a-ZrO₂ with a HfW metal gate was studied in DFT (r2SCAN) (remark: a learned potential made the glass), where its separated-electrode WF equals 3.56 eV and its unrelaxed W_sep equals 4.08 J/m².
PdZr on amorphous Al2O3 was studied in DFT (r2SCAN) (remark: a learned potential made the glass), where its separated-electrode WF equals 3.54 eV and its unrelaxed W_sep equals 2.79 J/m².
Mg3Ru on amorphous ZrO2 was studied in DFT (r2SCAN) (remark: a learned potential made the glass), where its separated-electrode WF equals 3.39 eV.
Within DFT (r2SCAN), a-Al₂O₃ with a Sc₃Bi metal gate (remark: a learned potential made the glass) is found to have a separated-electrode WF of 3.04 eV and an unrelaxed W_sep of 2.67 J/m².
a-Al₂O₃ with a NiZr metal gate was studied in DFT (r2SCAN) (remark: a learned potential made the glass), where its separated-electrode WF equals 3.41 eV and its unrelaxed W_sep equals 3.00 J/m².
Within DFT (r2SCAN), a-Al₂O₃ with a Mg metal gate (remark: a learned potential made the glass) is found to have a separated-electrode WF of 3.62 eV.
Within DFT (r2SCAN), a-Al₂O₃ with a NbZr metal gate (remark: a learned potential made the glass) is found to have a separated-electrode WF of 3.42 eV and an unrelaxed W_sep of 3.59 J/m².
a-HfO₂ with a Zr₃Nb metal gate was studied in DFT (r2SCAN) (remark: a learned potential made the glass), where its separated-electrode WF equals 3.46 eV and its unrelaxed W_sep equals 3.52 J/m².
a-Al₂O₃ with a HfNb metal gate was studied in DFT (r2SCAN) (remark: a learned potential made the glass), where its separated-electrode WF equals 3.55 eV and its unrelaxed W_sep equals 3.66 J/m².
a-HfO₂ with an Au₃Co metal gate was studied in DFT (r2SCAN) (remark: a learned potential made the glass), where its separated-electrode WF equals 5.07 eV and its unrelaxed W_sep equals 0.692 J/m².
Ti3Co on amorphous ZrO2 was studied in DFT (r2SCAN) (remark: a learned potential made the glass), where its separated-electrode WF equals 3.63 eV and its unrelaxed W_sep equals 4.13 J/m².
Within DFT (r2SCAN), a-HfSiO₄ with a Be metal gate (remark: a learned potential made the glass) is found to have a separated-electrode WF of 4.25 eV and an unrelaxed W_sep of 1.97 J/m².
Within DFT (r2SCAN), a-HfO₂ with a LuNb metal gate (remark: a learned potential made the glass) is found to have a separated-electrode WF of 3.15 eV and an unrelaxed W_sep of 3.88 J/m².
Bi3Ba on amorphous Al2O3 was studied in DFT (r2SCAN) (remark: a learned potential made the glass), where its separated-electrode WF equals 2.23 eV and its unrelaxed W_sep equals 1.03 J/m².
a-HfO₂ with a Sn₃Ba metal gate was studied in DFT (r2SCAN) (remark: a learned potential made the glass), where its separated-electrode WF equals 2.35 eV and its unrelaxed W_sep equals 1.42 J/m².
Within DFT (r2SCAN), BeRu on amorphous ZrO2 (remark: a learned potential made the glass) is found to have a separated-electrode WF of 4.28 eV and an unrelaxed W_sep of 3.06 J/m².
Within DFT (r2SCAN), a-Al₂O₃ with a Pb₃Zr metal gate (remark: a learned potential made the glass) is found to have a separated-electrode WF of 3.88 eV and an unrelaxed W_sep of 0.447 J/m².
a-HfO₂ with a La₃Si metal gate was studied in DFT (r2SCAN) (remark: a learned potential made the glass), where its separated-electrode WF equals 2.69 eV.
Within DFT (r2SCAN), a-ZrO₂ with a Co₃Sr metal gate (remark: a learned potential made the glass) is found to have a separated-electrode WF of 2.69 eV and an unrelaxed W_sep of 2.73 J/m².
a-ZrO₂ with a Hf₃Mo metal gate was studied in DFT (r2SCAN) (remark: a learned potential made the glass), where its separated-electrode WF equals 3.57 eV and its unrelaxed W_sep equals 4.22 J/m².
Within DFT (r2SCAN), a-ZrO₂ with a CuTc metal gate (remark: a learned potential made the glass) is found to have a separated-electrode WF of 4.18 eV and an unrelaxed W_sep of 1.60 J/m².
Within DFT (r2SCAN), a-Al₂O₃ with a Zr₃Si metal gate (remark: a learned potential made the glass) is found to have a separated-electrode WF of 3.27 eV and an unrelaxed W_sep of 2.78 J/m².
Within DFT (r2SCAN), Hf on amorphous Al2O3 (remark: a learned potential made the glass) is found to have a separated-electrode WF of 3.46 eV and an unrelaxed W_sep of 3.57 J/m².
a-ZrO₂ with an AuNi metal gate was studied in DFT (r2SCAN) (remark: a learned potential made the glass), where its separated-electrode WF equals 4.81 eV and its unrelaxed W_sep equals 1.24 J/m².